r2SCAN+U run on Al2MnNiO6 (space group #146) finished: largest site-resolved magnetic moment = 2.59 μB, μ_0M = 0.13 T, min(E_non-FM) − E_FM = -43 meV per magnetic atom
DFT (r2SCAN) run on Pt3Cs2 (space group #166) (remark: the magnetic order is undecided) finished: largest site-resolved magnetic moment = 0.28 μB, μ_0M = 0.00 T, unsigned degree of spin polarisation at E_F = 0.00 %, min(E_non-FM) − E_FM = -0.3 meV per magnetic atom